Computed values

Pyridine adsorbed on bare C54-TiSi2(001) (1.57 nm² cell) was studied in r²SCAN+rVV10 (remark: the slab has a lower form), where its shortest distance from the molecule's C to the surface's Si equals 1.97 Å, its shortest distance from the molecule's N to the surface's Si equals 1.95 Å, its shortest distance from the molecule's N to the surface's Ti equals 2.29 Å, its elongation of the molecule's most stretched C-N bond on adsorption equals 12 % and its net Bader charge of the adsorbed molecule equals -1.46 e.